Simulation summary

## monoclinic La11Y5O24 [No. 5], CB electrons
r2SCAN with spin–orbit coupling results
thermopower S with 1e+18 carriers/cm³ at 300 K: -440 μV/K
thermopower S with 1e+19 carriers/cm³ at 300 K: -246 μV/K
thermopower S with 1e+20 carriers/cm³ at 300 K: -88 μV/K
thermopower S with 1e+21 carriers/cm³ at 300 K: -20 μV/K

## ilmenite silver antimonate [No. 148], CB electrons
HSE06 with spin–orbit coupling results
thermopower S with 1e+18 carriers/cm³ at 300 K: -330 μV/K
thermopower S with 1e+19 carriers/cm³ at 300 K: -149 μV/K
thermopower S with 1e+20 carriers/cm³ at 300 K: -40 μV/K

## SrCuScS3 [Cmcm], holes
r2SCAN with spin–orbit coupling results
remark: The undoped crystal's own electrons and holes change the coefficient by 10 μV/K or more up to 10¹⁸ per cm³ at 900 K, and the second set's often at heavier doping and lower temperature too. Those values hang on the gap, and on giving electrons and holes the same relaxation time. r2SCAN usually makes a gap too narrow. HSE06 gives these bands a gap of 1.88 eV
thermopower S with 1e+18 carriers/cm³ at 300 K: 493 μV/K
thermopower S with 1e+19 carriers/cm³ at 300 K: 299 μV/K
thermopower S with 1e+20 carriers/cm³ at 300 K: 139 μV/K
thermopower S with 1e+21 carriers/cm³ at 300 K: 59 μV/K

## laurionite-type lead hydroxyiodide, valence-band holes
HSE06 with spin–orbit coupling results
thermopower S with 1e+18 carriers/cm³ at 300 K: 605 μV/K
thermopower S with 1e+19 carriers/cm³ at 300 K: 408 μV/K
thermopower S with 1e+20 carriers/cm³ at 300 K: 223 μV/K
thermopower S with 1e+21 carriers/cm³ at 300 K: 93 μV/K